Simulation summary

[RPBE + transition-state theory with r2SCAN vibrations] zirconium disilicide (Cmcm), stoichiometric crystal (remark: the same calculation in r2SCAN missed its lab check on diffusion in compounds; a lower path may exist): activation energy for net-transport (not tracer) diffusion of Zr along the b axis at 300 °C = 6.28 eV, log10 of the mass-transport (non-tracer) diffusion coefficient of Zr along the b axis in cm²/s at 100 °C = -83.4, log10 of the mass-transport (non-tracer) diffusion coefficient of Zr along the b axis in cm²/s at 300 °C = -53.7, log10 of the mass-transport (non-tracer) diffusion coefficient of Zr along the b axis in cm²/s at 400 °C = -45.5
[PBEsol + transition-state theory with r2SCAN vibrations] zirconium monosilicide (Cmcm), 0.2 at.% excess Si (remark: the same calculation in r2SCAN missed its lab check on diffusion in compounds; a lower path may exist): activation energy for net-transport (not tracer) diffusion of Zr along the a axis at 300 °C = 3.49 eV, lg D of Zr parallel to a at 100 °C, mass-transport diffusivity rather than tracer diffusivity, D in cm² s⁻¹ = -52.6, lg D of Zr parallel to a at 300 °C, mass-transport diffusivity rather than tracer diffusivity, D in cm² s⁻¹ = -36.2, lg D of Zr parallel to a at 400 °C, mass-transport diffusivity rather than tracer diffusivity, D in cm² s⁻¹ = -31.6
[r2SCAN + transition-state theory with r2SCAN vibrations] zirconium trialuminide (I4/mmm), 0.2 at.% excess Zr, D023 structure (remark: this method missed its lab check on diffusion in compounds; may not be converged with the cell's size; a lower path may exist): Arrhenius activation energy of the c-axis mass-transport diffusion coefficient of Zr (not the tracer coefficient) at 300 °C = 3.46 eV, log₁₀(D_c / cm² s⁻¹) for net Zr transport at 100 °C (non-tracer) = -49.9, log₁₀(D_c / cm² s⁻¹) for net Zr transport at 300 °C (non-tracer) = -33.6, log₁₀(D_c / cm² s⁻¹) for net Zr transport at 400 °C (non-tracer) = -29.1, frequency factor D_0 for net transport of zirconium along c, as distinct from tracer diffusion = 0.0006 cm²/s, c-axis diffusion activation volume of Zr for net transport, not tracer diffusion = 1.01 atomic volumes
[PBEsol + transition-state theory with r2SCAN vibrations] Zr₄Al₃ (P6/mmm), 0.2 at.% excess Zr (remark: the same calculation in r2SCAN missed its lab check on diffusion in compounds; leaves out a mechanism that could be faster; a lower path may exist): Arrhenius activation energy of the c-axis mass-transport diffusion coefficient of Zr (not the tracer coefficient) at 300 °C = 3.12 eV, log₁₀(D_c / cm² s⁻¹) for net Zr transport at 100 °C (non-tracer) = -42.2, log₁₀(D_c / cm² s⁻¹) for net Zr transport at 300 °C (non-tracer) = -27.5, log₁₀(D_c / cm² s⁻¹) for net Zr transport at 400 °C (non-tracer) = -23.4
[RPBE + transition-state theory with r2SCAN vibrations] ZrAl (Cmcm), 0.2 at.% excess Zr (remark: the same calculation in r2SCAN missed its lab check on diffusion in compounds; a lower path may exist): activation energy for net-transport (not tracer) diffusion of Zr along the b axis at 300 °C = 3.17 eV, log10 of the mass-transport (non-tracer) diffusion coefficient of Zr along the b axis in cm²/s at 100 °C = -46.9, log10 of the mass-transport (non-tracer) diffusion coefficient of Zr along the b axis in cm²/s at 300 °C = -32.0, log10 of the mass-transport (non-tracer) diffusion coefficient of Zr along the b axis in cm²/s at 400 °C = -27.8